Calculated properties

compound & case & theory & remark & frozen-atom removal energy (to take neutral Cl far away with every atom frozen) [eV] \\
\hline
hydroxylated monoclinic HfO2(001), with 7.6 bridging OH per nm², then modified (added HCl: 0.9 per nm²) & recoil ejection of Cl from the surface, kick along the outward normal to the Cl atom, which has 1 Cl-Hf bond to the surface and is outermost, 1.06 nm² cell at 0 K & PBEsol on r2SCAN geometries & not checked against measurements & 5.75 \\